First-principles data

1. tetragonal Ba2Sc2O5 (P4/mmm), yttrium at the scandium position (Y_Sc), site fraction 1/8: GAM calculated widest DOS gap near the Fermi level EF 1.741 eV, calculated HOMO-LUMO energy gap ΔEHL 1.741 eV